Simulation summary

1. clean InP(110), reaction H2O → OH* + H* (dissociative adsorption), 1.47 nm² simulation cell: r2SCAN+rVV10 bond distance of the new H-P bond in the product state 1.42 Å, bond distance of the new O-In bond in the product state 2.19 Å